{"compound": "h-BN", "space_group": "P63/mmc", "system": "C on B's site next to N on B's site, at the measured lattice, charge 0, spin 1/2, about C1 symmetry, nucleus: B with 3 N at 1.46 to 1.48 Å, 2.5 Å from the atom with the most spin", "method": "r²SCAN on HSE06 geometries", "remark": "in a test radical the isotropic part was over 25% off the all-electron value", "a_iso(¹¹B) [MHz]": 16.8, "¹¹B anisotropic hyperfine constant b (A∥ = a + 2b) [MHz]": 3.52}